First-principles data

Fe4Al3Si in No. 123 | r²SCAN | electronic DOS in a window of about ±0.2 eV centered on the Fermi energy 0.769 states/eV per atom | near-E_F spin polarization -67.44 % | maximum spin magnetic moment on a single atom 0.919 μB
Cd4HgS4Se in No. 8 | PET-MAD-S 1.6+D3(BJ) (machine-learned potential) | K_0 59 GPa